Calculated properties

| compound | symmetry | case | functional | remark | result |
|---|---|---|---|---|---|
| Al2C2Fe3Mo3 | P-4m2, No. 115 | Cr_{Mo} (site 2 of 2), 8.33% Cr | GGA-PBE | - | density of states within about 0.4 eV of the Fermi level 0.846 states/eV per atom; spin polarisation near the Fermi level -22.45 %; net spin moment of the cell 20.52 μB; largest spin moment on one atom 1.706 μB |
| In3La | Pm-3m, No. 221 | Ca_{La}, 1 in 8 | GGA-PBE | - | density of states within about 0.4 eV of the Fermi level 0.480 states/eV per atom |
| Ti4Si3Ge | Fmmm | Ta substituting for Ti (site 2 of 2), 1 in 16 | r²SCAN | - | density of states within about 0.4 eV of the Fermi level 0.560 states/eV per atom |
| Al3CoNiRu | P3m1, No. 156 | Pd_{Ru}, 25% Pd | GGA-PBE | - | density of states within about 0.4 eV of the Fermi level 0.487 states/eV per atom |
| Rh2Sn | Pnma, No. 62 | - | GGA-PBE | - | density of states within about 0.4 eV of the Fermi level 0.734 states/eV per atom |
| Mo3NbS8 | Pmm2, No. 25 | - | LDA (VWN) | doubtful | density of states within about 0.4 eV of the Fermi level 0.239 states/eV per atom |
| cupric bromide | C2/m, No. 12 | under -0.8% of biaxial strain in the (001) plane | PBE+D3(BJ) | - | density of states within about 0.4 eV of the Fermi level 0.614 states/eV per atom |
| AgMgY | P31m, No. 157 | - | vdW-DF2 | - | density of states within about 0.4 eV of the Fermi level 0.883 states/eV per atom |